## norsethite BaMgC₂O₆ in R-3c, 16 GPa
PBEsol results
hole effective mass (harmonic mean over directions): 1.860 mₑ

## M'-type YTaO₄, under biaxial strain of -0.75% in the (001) plane
PBE results
hole effective mass (harmonic mean over directions): 1.868 mₑ
E_strained − E_unstrained: 1.203 meV/atom
direction-averaged in-plane stress σ_ip (positive for tension): -2.038 GPa

## In₃AlP₂As₂ in R3m
TPSS results
hole effective mass (harmonic mean over directions): 0.115 mₑ

## CdMnTe2 in P3m1
r2SCAN+rVV10 results
remark: not the ground state
hole effective mass (harmonic mean over directions): 0.256 mₑ
maximum spin magnetic moment on a single atom: 4.440 Bohr magnetons

## ordered CsBr₀.₅I₀.₅ in P4/mmm
PBE results
remark: doubtful
hole effective mass (harmonic mean over directions): 1.316 mₑ

## ordered Si₀.₅Ge₀.₅ in C2/m, (100) plane strained biaxially by +1.5%, remaining dimensions unchanged
PBE results
hole effective mass (harmonic mean over directions): 0.111 mₑ
E_strained − E_unstrained: 5.607 meV/atom
direction-averaged in-plane stress σ_ip (positive for tension): 2.644 GPa

## InGa₃Al₂N₆ in Cm, +1% uniaxial deformation along [010]
RPBE results
hole effective mass (harmonic mean over directions): 0.625 mₑ

## NaOH in Pbcm, +1.5% biaxial strain in the (010) plane, other dimensions held
mBJ results
remark: doubtful
hole effective mass (harmonic mean over directions): 2.422 mₑ

## SnSiC2 in P3m1, -1.2% biaxial strain in the (0001) plane
PBE results
hole effective mass (harmonic mean over directions): 0.471 mₑ
E_strained − E_unstrained: 5.378 meV/atom
direction-averaged in-plane stress σ_ip (positive for tension): -5.048 GPa

## InGaO₃ in Cm, +3% uniaxial deformation along [001]
PBEsol results
remark: doubtful
hole effective mass (harmonic mean over directions): 1.822 mₑ

## Li₆ZnS₄ in P6₃mc
PBEsol results
hole effective mass (harmonic mean over directions): 0.688 mₑ
VRH shear modulus G: 13.56 GPa
VRH Young's modulus: 36.65 GPa
elastic tensor component C11: 60.42 GPa
elastic tensor component C12: 44.41 GPa

## Y₅InN₆ in C2/m
LDA results
hole effective mass (harmonic mean over directions): 0.464 mₑ